Formula	Space group	System	Theory	Distance from the Ga atom to its nearest neighbour, O (charge +1) [Å]	Displacement of the Ga atom from the lattice site (charge +1) [Å]
ordered Mg$_{0.5}$Zn$_{0.5}$O	No. 26	Ga atom occupying a Mg lattice site (GaMg), alloy with ordered site occupancies	DD-RSH-CAM	1.85	0.00